Simulation summary

La4AgAu3 (Pm)
functional: r²SCAN
states at Fermi level with spin-orbit coupling: 0.67 per eV per atom

Sc3Mn3Ge2Si (P-62m)
functional: r²SCAN
remark: metallic, and in good metals electrons carry most of the heat
bulk over shear modulus: 1.35
longitudinal sound speed: 6.05 km/s
transverse sound speed: 3.70 km/s
mean sound speed: 4.08 km/s
Debye temperature: 474 K
minimum lattice thermal conductivity: 1.1 W/(m K)

Co1 I10 Sc6 (P-1, No. 2)
functional: r²SCAN+rVV10
sizes of spin moments (with spin-orbit coupling, Co): 0.33 μB
net spin moment (with spin-orbit coupling): 1.00 μB per formula unit

Cr1 I6 Nb1 (Cm, No. 8)
functional: r²SCAN+U+rVV10
volume: 36.4 Å³ per atom